Simulation summary

Crystal & Case & Functional & Remark & Result \\
\hline
gaseous Pd(NH2)(acac) & name: (acetylacetonato)(amido)palladium & G0W0@ωB97X-D3(BJ)//ωB97X-D3(BJ) & not checked against measurements & binding energy of occupied level 13 counted down from the HOMO, degenerate levels counted once 15.2 eV; binding energy of occupied level 14 counted down from the HOMO, degenerate levels counted once 15.5 eV; binding energy of occupied level 15 counted down from the HOMO, degenerate levels counted once 16.3 eV; binding energy of occupied level 16 counted down from the HOMO, degenerate levels counted once 16.7 eV; binding energy of occupied level 17 counted down from the HOMO, degenerate levels counted once 17.7 eV; binding energy of occupied level 18 counted down from the HOMO, degenerate levels counted once 19.4 eV \\
gaseous Ru(Me-amd)(CO) & name: carbonyl(N,N'-dimethylacetamidinato)ruthenium & G0W0@ωB97X-D3(BJ)//ωB97X-D3(BJ) & not checked against measurements & binding energy of occupied level 13 counted down from the HOMO, degenerate levels counted once 14.0 eV; binding energy of occupied level 14 counted down from the HOMO, degenerate levels counted once 14.4 eV; binding energy of occupied level 15 counted down from the HOMO, degenerate levels counted once 14.5 eV; binding energy of occupied level 16 counted down from the HOMO, degenerate levels counted once 14.5 eV; binding energy of occupied level 17 counted down from the HOMO, degenerate levels counted once 14.6 eV; binding energy of occupied level 18 counted down from the HOMO, degenerate levels counted once 14.6 eV \\
gaseous TiCl3(dmp) & name: trichloro(3-dimethylaminopropyl)titanium & G0W0@ωB97X-D3(BJ)//ωB97X-D3(BJ) & not checked against measurements & binding energy of occupied level 13 counted down from the HOMO, degenerate levels counted once 15.0 eV; binding energy of occupied level 14 counted down from the HOMO, degenerate levels counted once 15.9 eV; binding energy of occupied level 15 counted down from the HOMO, degenerate levels counted once 16.4 eV; binding energy of occupied level 16 counted down from the HOMO, degenerate levels counted once 17.4 eV; binding energy of occupied level 17 counted down from the HOMO, degenerate levels counted once 19.5 eV; binding energy of occupied level 18 counted down from the HOMO, degenerate levels counted once 21.0 eV \\
gaseous Al(acac)2 & name: bis(acetylacetonato)aluminium & G0W0@ωB97X-D3(BJ)//ωB97X-D3(BJ) & not checked against measurements & binding energy of occupied level 13 counted down from the HOMO, degenerate levels counted once 12.8 eV; binding energy of occupied level 14 counted down from the HOMO, degenerate levels counted once 13.1 eV; binding energy of occupied level 15 counted down from the HOMO, degenerate levels counted once 13.3 eV; binding energy of occupied level 16 counted down from the HOMO, degenerate levels counted once 13.4 eV; binding energy of occupied level 17 counted down from the HOMO, degenerate levels counted once 13.5 eV; binding energy of occupied level 18 counted down from the HOMO, degenerate levels counted once 13.5 eV \\
gaseous Rh(CO)(CNMe) & name: carbonyl(methyl isocyanide)rhodium & G0W0@ωB97X-D3(BJ)//ωB97X-D3(BJ) & not checked against measurements & binding energy of occupied level 13 counted down from the HOMO, degenerate levels counted once 18.3 eV; binding energy of occupied level 14 counted down from the HOMO, degenerate levels counted once 19.1 eV; binding energy of occupied level 15 counted down from the HOMO, degenerate levels counted once 25.5 eV; binding energy of occupied level 16 counted down from the HOMO, degenerate levels counted once 30.4 eV; binding energy of occupied level 17 counted down from the HOMO, degenerate levels counted once 34.3 eV \\
gaseous RhF2(NH2) & name: amidodifluororhodium & G0W0@ωB97X-D3(BJ)//ωB97X-D3(BJ) & not checked against measurements; a ground state's spin is unsure & binding energy of occupied level 13 counted down from the HOMO, degenerate levels counted once 14.7 eV; binding energy of occupied level 14 counted down from the HOMO, degenerate levels counted once 15.0 eV; binding energy of occupied level 15 counted down from the HOMO, degenerate levels counted once 15.6 eV; binding energy of occupied level 16 counted down from the HOMO, degenerate levels counted once 16.0 eV; binding energy of occupied level 17 counted down from the HOMO, degenerate levels counted once 16.3 eV; binding energy of occupied level 18 counted down from the HOMO, degenerate levels counted once 18.6 eV \\
gaseous Cu(acac)(NMe3) & name: (acetylacetonato)(trimethylamine)copper & G0W0@ωB97X-D3(BJ)//ωB97X-D3(BJ) & not checked against measurements & binding energy of occupied level 13 counted down from the HOMO, degenerate levels counted once 13.5 eV; binding energy of occupied level 14 counted down from the HOMO, degenerate levels counted once 13.8 eV; binding energy of occupied level 15 counted down from the HOMO, degenerate levels counted once 13.9 eV; binding energy of occupied level 16 counted down from the HOMO, degenerate levels counted once 14.5 eV; binding energy of occupied level 17 counted down from the HOMO, degenerate levels counted once 14.7 eV; binding energy of occupied level 18 counted down from the HOMO, degenerate levels counted once 15.3 eV \\
gaseous PdCl2 & name: palladium dichloride & G0W0@ωB97X-D3(BJ)//ωB97X-D3(BJ) & not checked against measurements & binding energy of occupied level 13 counted down from the HOMO, degenerate levels counted once 13.7 eV; binding energy of occupied level 14 counted down from the HOMO, degenerate levels counted once 14.3 eV; binding energy of occupied level 15 counted down from the HOMO, degenerate levels counted once 14.5 eV; binding energy of occupied level 16 counted down from the HOMO, degenerate levels counted once 14.6 eV; binding energy of occupied level 17 counted down from the HOMO, degenerate levels counted once 15.6 eV; binding energy of occupied level 18 counted down from the HOMO, degenerate levels counted once 24.6 eV \\
gaseous MoO2(acac) & name: (acetylacetonato)dioxomolybdenum & G0W0@ωB97X-D3(BJ)//ωB97X-D3(BJ) & not checked against measurements & binding energy of occupied level 13 counted down from the HOMO, degenerate levels counted once 14.3 eV; binding energy of occupied level 14 counted down from the HOMO, degenerate levels counted once 14.3 eV; binding energy of occupied level 15 counted down from the HOMO, degenerate levels counted once 14.6 eV; binding energy of occupied level 16 counted down from the HOMO, degenerate levels counted once 15.1 eV; binding energy of occupied level 17 counted down from the HOMO, degenerate levels counted once 15.2 eV; binding energy of occupied level 18 counted down from the HOMO, degenerate levels counted once 15.6 eV \\
gaseous Rh(MeCp)(CO)2 & name: dicarbonyl(methylcyclopentadienyl)rhodium & G0W0@ωB97X-D3(BJ)//ωB97X-D3(BJ) & not checked against measurements & binding energy of occupied level 13 counted down from the HOMO, degenerate levels counted once 15.7 eV; binding energy of occupied level 14 counted down from the HOMO, degenerate levels counted once 15.9 eV; binding energy of occupied level 15 counted down from the HOMO, degenerate levels counted once 17.1 eV; binding energy of occupied level 16 counted down from the HOMO, degenerate levels counted once 18.0 eV; binding energy of occupied level 17 counted down from the HOMO, degenerate levels counted once 18.4 eV; binding energy of occupied level 18 counted down from the HOMO, degenerate levels counted once 18.5 eV \\
gaseous Ni(dmap) & name: (1-dimethylamino-2-propoxo)nickel & G0W0@ωB97X-D3(BJ)//ωB97X-D3(BJ) & not checked against measurements & binding energy of occupied level 13 counted down from the HOMO, degenerate levels counted once 10.7 eV; binding energy of occupied level 14 counted down from the HOMO, degenerate levels counted once 11.3 eV; binding energy of occupied level 15 counted down from the HOMO, degenerate levels counted once 12.0 eV; binding energy of occupied level 16 counted down from the HOMO, degenerate levels counted once 12.0 eV; binding energy of occupied level 17 counted down from the HOMO, degenerate levels counted once 12.3 eV; binding energy of occupied level 18 counted down from the HOMO, degenerate levels counted once 12.4 eV \\
gaseous Fe(PF3) & name: (trifluorophosphine)iron & G0W0@ωB97X-D3(BJ)//ωB97X-D3(BJ) & not checked against measurements; a ground state's spin is unsure & binding energy of occupied level 13 counted down from the HOMO, degenerate levels counted once 22.7 eV; binding energy of occupied level 14 counted down from the HOMO, degenerate levels counted once 38.4 eV; binding energy of occupied level 15 counted down from the HOMO, degenerate levels counted once 39.8 eV \\
gaseous HfF(NMe2)2 & name: bis(dimethylamido)fluorohafnium & G0W0@ωB97X-D3(BJ)//ωB97X-D3(BJ) & not checked against measurements & binding energy of occupied level 13 counted down from the HOMO, degenerate levels counted once 15.3 eV; binding energy of occupied level 14 counted down from the HOMO, degenerate levels counted once 15.5 eV; binding energy of occupied level 15 counted down from the HOMO, degenerate levels counted once 15.6 eV; binding energy of occupied level 16 counted down from the HOMO, degenerate levels counted once 16.2 eV; binding energy of occupied level 17 counted down from the HOMO, degenerate levels counted once 20.1 eV; binding energy of occupied level 18 counted down from the HOMO, degenerate levels counted once 23.0 eV \\
gaseous RhCp(C2Me2)(CO) & name: (2-butyne)(carbonyl)(cyclopentadienyl)rhodium & G0W0@ωB97X-D3(BJ)//ωB97X-D3(BJ) & not checked against measurements & binding energy of occupied level 13 counted down from the HOMO, degenerate levels counted once 14.7 eV; binding energy of occupied level 14 counted down from the HOMO, degenerate levels counted once 14.9 eV; binding energy of occupied level 15 counted down from the HOMO, degenerate levels counted once 15.0 eV; binding energy of occupied level 16 counted down from the HOMO, degenerate levels counted once 15.2 eV; binding energy of occupied level 17 counted down from the HOMO, degenerate levels counted once 16.1 eV; binding energy of occupied level 18 counted down from the HOMO, degenerate levels counted once 17.6 eV \\
gaseous SeCl(NEtMe) & name: chloro(ethylmethylamido)selenium & G0W0@ωB97X-D3(BJ)//ωB97X-D3(BJ) & - & binding energy of occupied level 13 counted down from the HOMO, degenerate levels counted once 16.5 eV; binding energy of occupied level 14 counted down from the HOMO, degenerate levels counted once 19.1 eV \\
gaseous TiCl3(NC4H8) & name: trichloro(pyrrolidino)titanium & G0W0@ωB97X-D3(BJ)//ωB97X-D3(BJ) & not checked against measurements & binding energy of occupied level 13 counted down from the HOMO, degenerate levels counted once 15.5 eV; binding energy of occupied level 14 counted down from the HOMO, degenerate levels counted once 17.0 eV; binding energy of occupied level 15 counted down from the HOMO, degenerate levels counted once 17.3 eV; binding energy of occupied level 16 counted down from the HOMO, degenerate levels counted once 19.7 eV; binding energy of occupied level 17 counted down from the HOMO, degenerate levels counted once 20.1 eV; binding energy of occupied level 18 counted down from the HOMO, degenerate levels counted once 24.1 eV \\